Calculations on SiCl₃* → SiCl₂* + Cl* on W(110) with optB88-vdW//rev-vdW-DF2 (remark: not checked against measurements) yield a reaction energy with each species adsorbed separately of -0.72 eV.